First-principles data

According to DFT-PBEsol, Ga substituting for Cd in spinel CdCr2O4 (space group Fd-3m) (1 in 4) (remark: doubtful: the moment doesn't fit the electron count, so bands are partly filled on this k-mesh) has a net magnetic moment of the simulation cell (spin only) of 24.16 Bohr magnetons and a largest on-site spin moment of 2.850 Bohr magnetons.
At the DFT-PBE level, a neutral zinc vacancy in NaZnAs (space group P4/nmm, tetragonal) (24-atom cell) (remark: doubtful) shows a net magnetic moment of the simulation cell (spin only) of 0.211 Bohr magnetons and a largest on-site spin moment of 0.016 Bohr magnetons.
According to TASK, Ta substituting for Hf in HfSSe (space group P3m1) (1 in 9) (remark: doubtful) has a net magnetic moment of the simulation cell (spin only) of 1 Bohr magnetons and a largest on-site spin moment of 0.482 Bohr magnetons.
According to DFT-PBEsol, a neutral lead-on-sulfur antisite (site 1 of 2) in Pb₄S₂SeTe (space group P2/m, monoclinic) (32-atom cell) (remark: doubtful: the moment doesn't fit the electron count, so bands are partly filled on this k-mesh) has a net magnetic moment of the simulation cell (spin only) of 1.788 Bohr magnetons and a largest on-site spin moment of 0.637 Bohr magnetons.